DFT results

1. hexagonal Mo₃Ni₂O₈ (P6₃mc): r²SCAN+U ρ 6.23 g/cm³, decomposition energy (negative if stable) 127 meV atom⁻¹
2. orthorhombic Cu₃Dy₂KS₅ (Cmcm): r²SCAN+rVV10 ρ 5.48 g/cm³
3. half-Heusler BiCoZr: r²SCAN+rVV10 ρ 10.18 g/cm³, decomposition energy (negative if stable) -91 meV atom⁻¹, cohesive energy per atom 4.91 eV atom⁻¹
4. rhombohedral NaYS₂ (sodium yttrium sulfide) (R3̄m): r²SCAN ρ 3.22 g/cm³, decomposition energy (negative if stable) -163 meV atom⁻¹, cohesive energy per atom 4.92 eV atom⁻¹
5. defect chalcopyrite zinc aluminum telluride: r²SCAN+rVV10 ρ 4.91 g/cm³, decomposition energy (negative if stable) -24 meV atom⁻¹, cohesive energy per atom 3.29 eV atom⁻¹; vs observed: density = 4.95 g/cm³ (defect chalcopyrite, structure assignment uncertain)
6. trigonal Bi₂Sr₂Se₅ (P3̄m1): r²SCAN+rVV10 ρ 6.15 g/cm³, decomposition energy (negative if stable) 36 meV atom⁻¹, cohesive energy per atom 3.77 eV atom⁻¹
7. cubic ZnNiDy₄ (F4̄3m): r²SCAN ρ 8.95 g/cm³, decomposition energy (negative if stable) 2 meV atom⁻¹, DOS at E_F 0.77 per eV per atom
8. C15 Ni₂Ca: r²SCAN ρ 5.83 g/cm³, decomposition energy (negative if stable) -4 meV atom⁻¹, cohesive energy per atom 3.91 eV atom⁻¹, DOS at E_F 0.73 per eV per atom
9. pyrochlore Ir₂In₂O₇: r²SCAN ρ 9.62 g/cm³, decomposition energy (negative if stable) 42 meV atom⁻¹, cohesive energy per atom 4.86 eV atom⁻¹, DOS at E_F 0.37 per eV per atom
10. LaPtGe (I41md): r²SCAN ρ 9.76 g/cm³, decomposition energy (negative if stable) -69 meV atom⁻¹, cohesive energy per atom 5.70 eV atom⁻¹, DOS at E_F 0.57 per eV per atom
11. tetragonal La₄SbSe₃ (I4/mmm): r²SCAN+rVV10 ρ 6.35 g/cm³, decomposition energy (negative if stable) 16 meV atom⁻¹, cohesive energy per atom 5.55 eV atom⁻¹, DOS at E_F 0.53 per eV per atom
12. tetragonal CuPN₂ (I4̄2d): r²SCAN+rVV10 ρ 5.37 g/cm³, decomposition energy (negative if stable) -20 meV atom⁻¹, cohesive energy per atom 4.64 eV atom⁻¹
13. orthorhombic C₄N₄Te (P2₁2₁2₁): r²SCAN+rVV10 ρ 2.71 g/cm³, decomposition energy (negative if stable) 544 meV atom⁻¹, cohesive energy per atom 5.31 eV atom⁻¹
14. tetragonal CuNbZr (P4/nmm): r²SCAN ρ 7.83 g/cm³, decomposition energy (negative if stable) 34 meV atom⁻¹, cohesive energy per atom 5.41 eV atom⁻¹, DOS at E_F 0.84 per eV per atom
15. Ta2Cr2C3 (C2/m): r²SCAN ρ 10.76 g/cm³, decomposition energy (negative if stable) -1 meV atom⁻¹, cohesive energy per atom 6.93 eV atom⁻¹, DOS at E_F 0.35 per eV per atom
16. hexagonal Co₁₉Zr₅P₁₂ (P6̄2m): r²SCAN ρ 7.55 g/cm³, decomposition energy (negative if stable) -27 meV atom⁻¹, cohesive energy per atom 5.26 eV atom⁻¹, DOS at E_F 0.42 per eV per atom